DFT results

We ran LDA on CoPt4Pd3Si8 (space group Pm) (+3.6% uniaxial strain along [100], other dimensions held) and found that its density of states within about 0.4 eV of the Fermi energy is 0.271 states/eV per atom.
When As2AlB3N6 (space group P3m1) is calculated with LDA, the density of states within about 0.4 eV of the Fermi energy is 0.187 states/eV per atom.
We ran LAK on Sr₂HfRuO₆ (space group P4/mbm) and found that its density of states within about 0.4 eV of the Fermi energy is 0.358 states/eV per atom.
We ran LDA on Ge4Si5C5 (space group Cm) (-3.6% uniaxial strain along [100]) and found that its density of states within about 0.4 eV of the Fermi energy is 0.096 states/eV per atom.
When NbMoGa₁₀ (space group R3̄) is calculated with MS2, the density of states within about 0.4 eV of the Fermi energy is 0.239 states/eV per atom.
We ran PBEsol on Nb2TiVSe8 (space group C2/m) and found that its density of states within about 0.4 eV of the Fermi energy is 0.604 states/eV per atom and its spin polarization near the Fermi level is 25.50 %.
We ran LDA on NiSe2 (space group Pa-3) (-1.5% biaxial strain in the (111) plane) and found that its density of states within about 0.4 eV of the Fermi energy is 0.586 states/eV per atom.
We ran revPBE on VCo₂NiSi₂ (space group Pmc2₁) (+2.4% (001) biaxial strain) and found that its density of states within about 0.4 eV of the Fermi energy is 0.925 states/eV per atom, its spin polarization near the Fermi level is 16.75 % and its maximum atom-resolved spin moment is 0.981 Bohr magnetons.
When KNi₂In₉ (space group P6/mmm) is calculated with PBE, the density of states within about 0.4 eV of the Fermi energy is 0.340 states/eV per atom.
When TaNbSe₅ (space group Cmcm) is calculated with r2SCAN, the density of states within about 0.4 eV of the Fermi energy is 0.479 states/eV per atom.
We ran PBEsol on Na₂FeCdAs₂ (space group P4̄m2) (ferromagnetic order) and found that its density of states within about 0.4 eV of the Fermi energy is 0.664 states/eV per atom, its spin polarization near the Fermi level is -64.41 % and its maximum atom-resolved spin moment is 2.939 Bohr magnetons.
We ran GFN1-xTB (tight binding) on Chevrel phase Mo₆CaS₈ (uniaxially strained by +0.8% along [0001]) and found that its density of states within about 0.4 eV of the Fermi energy is 0.558 states/eV per atom, its elastic strain energy is 0.513 meV per atom and its uniaxial stress (+ tensile, − compressive) is 1.181 GPa.
When ordered Pt₂Ge₀.₇₅Si₀.₂₅ (space group Pmm2) is calculated with PBEsol, the density of states within about 0.4 eV of the Fermi energy is 0.436 states/eV per atom.
We ran GFN1-xTB (tight binding) on TaSi₅Ge₆ (space group P4̄m2) (external pressure of 2 GPa) and found that its density of states within about 0.4 eV of the Fermi energy is 0.597 states/eV per atom.
We ran LDA on NbTi₂MoS₈ (space group P6̄m2) (lattice parameters set to NbW₂MoS₈ values) and found that its density of states within about 0.4 eV of the Fermi energy is 0.398 states/eV per atom.
We ran WC on SnSi2CGe2 (space group P3m1) (remark: doubtful) and found that its density of states within about 0.4 eV of the Fermi energy is 0.137 states/eV per atom.
When WFe (space group Cmmm) is calculated with PBEsol, the density of states within about 0.4 eV of the Fermi energy is 0.814 states/eV per atom and the maximum atom-resolved spin moment is 1.900 Bohr magnetons.
We ran AM05 on CdMnSSe (space group R3m) and found that its density of states within about 0.4 eV of the Fermi energy is 0.165 states/eV per atom and its maximum atom-resolved spin moment is 4.276 Bohr magnetons.
When Mo₃ReS₄Te₄ (space group Pm) (external pressure of 0.5 GPa) is calculated with r2SCAN+D3(BJ), the density of states within about 0.4 eV of the Fermi energy is 0.306 states/eV per atom.
We ran PBEsol on Ga₃AlN₃As (space group P3m1) and found that its density of states within about 0.4 eV of the Fermi energy is 0.139 states/eV per atom.
When MnCoPt (space group I4mm) is calculated with PBEsol (remark: doubtful), the density of states within about 0.4 eV of the Fermi energy is 1.196 states/eV per atom.
When WSe₃ (space group P6/mmm) is calculated with PBE, the density of states within about 0.4 eV of the Fermi energy is 0.732 states/eV per atom.
When NaNb4O5F (space group P4/mmm) (-1% biaxial strain in the (001) plane) is calculated with SCAN, the density of states within about 0.4 eV of the Fermi energy is 0.197 states/eV per atom.
When Ta₃SnS₆ (space group P6₃/mcm) is calculated with PBEsol, the density of states within about 0.4 eV of the Fermi energy is 0.250 states/eV per atom.
When Pd₃P (space group Pnma) (+1.6% axial strain along [010] at fixed cross-section) is calculated with r2SCAN, the density of states within about 0.4 eV of the Fermi energy is 0.364 states/eV per atom, the elastic strain energy is 2.431 meV per atom and the uniaxial stress (+ tensile, − compressive) is 3.271 GPa.
When WSiC₂ (space group Cm) (uniaxially strained by +0.5% along [100]) is calculated with r2SCAN (remark: doubtful: the average over energy may be far from the value at the Fermi level itself, and can even change the other way), the density of states within about 0.4 eV of the Fermi energy is 0.319 states/eV per atom.
We ran PBEsol on Al₃PN₄ (space group P3m1) (remark: doubtful) and found that its density of states within about 0.4 eV of the Fermi energy is 0.130 states/eV per atom.
When Hf5TiN6 (space group P4/mmm) (-2% uniaxial strain along [100]) is calculated with PBE, the density of states within about 0.4 eV of the Fermi energy is 0.329 states/eV per atom.
When Co₃NiSi₈ (space group Cmmm) is calculated with RPBE, the density of states within about 0.4 eV of the Fermi energy is 0.284 states/eV per atom.
When ordered W₀.₇₅Mo₀.₂₅Te₂ (space group Pm) is calculated with r2SCAN+rVV10, the density of states within about 0.4 eV of the Fermi energy is 0.266 states/eV per atom.
We ran PBEsol on InAg₃O₂ (space group Cmce) and found that its density of states within about 0.4 eV of the Fermi energy is 0.119 states/eV per atom.
When NbNi₉Al₂ (space group P4/mmm) (uniaxially strained by +0.75% along [100]) is calculated with optB88-vdW (remark: doubtful), the density of states within about 0.4 eV of the Fermi energy is 0.531 states/eV per atom.